| Formula | Case | Functional | Remark | Electron affinity [eV] |
|---|---|---|---|---|
| ordered MoS1.5Se0.5 | two-dimensional crystal, -0.5% in-plane biaxial strain | revPBE | doubtful | 3.58 |
| CdBr2 | two-dimensional crystal | PBEsol+D3(BJ) | - | 3.74 |
| ordered InTe0.25Se0.25S0.5 | two-dimensional crystal | DFT (LDA) | doubtful | 4.36 |
| ordered BaSn0.5Ge0.5Se2 | two-dimensional crystal | DFT (LDA) | doubtful | 2.89 |
| ordered AlSe0.5S0.5 | two-dimensional crystal, -1.5% in-plane biaxial strain | DFT-HSE06 | doubtful | 3.89 |
| HfO2 | two-dimensional crystal, +2.4% in-plane biaxial strain | DFT-PBEsol | - | 3.01 |
| CdS | sheet | DFT-PBEsol | - | 4.47 |
| ordered W0.5Mo0.5Se2 | two-dimensional crystal, constrained to the WMoS4 lattice | DFT (LDA) | - | 4.00 |